Calculated properties

At the rev-vdW-DF2 level, SrCd2Br6 in Pbcn shows a theoretical density of 4.85 g/cc and a formation energy with respect to competing phases of 40 meV/atom.

At the r2SCAN+rVV10 level, CuInTe2 in I-42d shows a theoretical density of 6.04 g/cc, a formation energy with respect to competing phases of -27 meV/atom and an E_coh of 3.28 eV/atom. When CuInTe2 (I-42d) is measured, the density is 6 g/cm³ (chalcopyrite) and the cohesive energy is 2.78 eV per atom (heat of atomization).

According to rev-vdW-DF2, trigonal Na₂PbZn₃Cl₁₂ in P3̄1m, #162 has a theoretical density of 3.44 g/cc.

According to DFT-r2SCAN, triclinic Cd₂B₂O₅ in P1̄, #2 has an enthalpy of formation of -2.06 eV/atom.

At the DFT-r2SCAN level, the point defect V_O× in triclinic Ag₃Mo₂O₈ in P1̄, #2 shows a change in total supercell magnetisation on introducing a vacancy of 0.00 μB.

According to Golden-rule ionisation rates on PBE orbitals with energies corrected to HSE06, a 22-µm-thick zinc-blende GaN drift layer with a doping concentration of 2×10¹⁵ cm⁻³ has a hole impact ionization threshold energy of 4.15 eV.

At the DFT-r2SCAN level, orthorhombic ReMn₂Os₅ in Amm2, #38 shows a volume per atom of 13.7 A^3/atom.

According to r2SCAN+rVV10, monoclinic Sr₄PNI₂ in P2/m, #10 has an enthalpy of formation of -1.47 eV/atom.

At the r2SCAN+rVV10 level, Chevrel-phase Mo₃Se₄ shows a total magnetic moment per atom of 0.00 μB/atom.

At the r2SCAN+rVV10 level, hexagonal LiNbTe₂(0001) in P6₃/mmc, #194 (terminated at a different atomic plane) (remark: may be polar) shows a specific surface energy of 0.95 J/m².

At the r2SCAN+rVV10 level, KPtH in I4/mmm shows an enthalpy of formation of -0.11 eV/atom.

At the PET-OMat corrected by r2SCAN, by classical dynamics level, rhombohedral Ca₂NdNbO₆ in R3, #146 (element: O, temperature: 1200, vacancies: 2) (remark: the mean slope of a curved Arrhenius plot) shows an O diffusion activation energy Ea (2% of O sites vacant, MD with a DFT-corrected MLIP) of 0.48 eV.

According to DFT-r2SCAN, Lu3Zr4Pd8 in I4mm has an enthalpy of formation of -0.79 eV/atom.

At the DFT-r2SCAN level, tetragonal KRhAsF in P4/mmm, #123 shows a total magnetic moment per atom of 0.00 μB/atom.

At the r2SCAN+rVV10 level, hexagonal PdPb in P6₃/mmc, #194 shows a volume per atom of 21.6 A^3/atom.

At the DFT-r2SCAN level, orthorhombic Ba₂OBr₂ in Ibam, #72 shows an enthalpy of formation of -2.73 eV/atom.

According to DFT-PBE, tetragonal Y₂Fe in I4/mcm, #140 has a largest local moment of 1.76 μB, a magnetization of 0.00 T, an abs((N_↑ − N_↓)/(N_↑ + N_↓)) at EF of 0.0 % and an energetic preference for ferromagnetism over the lowest-lying alternative ordering of -14.9 meV per magnetic atom.

At the r2SCAN+rVV10 level, monoclinic Cd(OH)₂·2H₂O in C2/m, #12 shows a theoretical density of 3.42 g/cc, a formation energy with respect to competing phases of 76 meV/atom and an E_coh of 3.48 eV/atom.

At the DFT-r2SCAN level, trigonal Nb₂CH₂(0001) in P3̄m1, #164 shows an E_vac − EF of 4.08 eV.

According to DFT-r2SCAN, tetragonal YPd₂P₂ in I4/mmm, #139 has a theoretical density of 7.34 g/cc, a formation energy with respect to competing phases of 46 meV/atom, an E_coh of 4.84 eV/atom and a density of states at the Fermi energy of 0.24 per eV per atom.

At the DFT-HSE06 level, CaSeO4 in I41/a shows a theoretical minimum direct energy gap of 5.83 eV.

According to r2SCAN+D4, trigonal Th₂CTeSe(0001) in P3m1, #156 has a specific surface energy of 0.12 J/m².

According to DFT-r2SCAN, orthorhombic ThIrGe₂ in Immm, #71 has a theoretical density of 11.81 g/cc, a formation energy with respect to competing phases of -40 meV/atom, an E_coh of 6.07 eV/atom and a density of states at the Fermi energy of 0.34 per eV per atom.

According to DFT-HSE06, β-Be(OH)₂ has a theoretical minimum direct energy gap of 7.28 eV.